Q: What does r2SCAN+D3(BJ) give for C$_{8}$H$_{9}$NTe (P$\bar{1}$)?
A: The CBM effective mass is 1.12 mₑ.

Q: What does SCAN+rVV10 give for Sr2Sc2O5 (P4/mmm)?
A: The CBM effective mass is 0.75 mₑ.

Task: estimate the PBEsol result for A-type lanthanum(III) oxide (uniaxially strained by +2% along [11$\bar{2}$0]).
Answer: CBM effective mass 1.27 mₑ

Task: estimate the HSE06 result for zinc-blende Si$_{0.5}$Sn$_{0.5}$ (remark: doubtful).
Answer: CBM effective mass 0.26 mₑ

Q: What does PBEsol give for AgC$_{2}$N$_{3}$ (silver(I) dicyanamide) (Pnma) (remark: doubtful)?
A: The CBM effective mass is 0.69 mₑ.

Task: estimate the LAK result for ordered IrBiTe$_{0.25}$S$_{0.75}$ (R3).
Answer: CBM effective mass 0.55 mₑ

Q: What does r²SCAN give for Cs2PuO2Br4 (C2/m) (remark: doubtful)?
A: The CBM effective mass is 6.60 mₑ.

Task: estimate the r²SCAN result for scheelite-type calcium molybdenum oxide (+1.6% biaxial strain in (100), no Poisson relaxation).
Answer: CBM effective mass 2.60 mₑ

Q: What does PBEsol+U give for Cu$_{2}$CdSiSe$_{3}$Te (Cm)?
A: The CBM effective mass is 0.10 mₑ.

Q: What does PBEsol give for Sr$_{4}$PBiS (I4mm) (pressurized to 2 GPa)?
A: The CBM effective mass is 0.10 mₑ.

Task: estimate the rev-vdW-DF2 result for skippenite (Bi2Se2Te) (R-3m) (+3% biaxial strain in the (11-20) plane).
Answer: CBM effective mass 0.12 mₑ

Q: What does r²SCAN give for ZnGa$_{2}$SnN$_{4}$ (Pm)?
A: The CBM effective mass is 0.11 mₑ.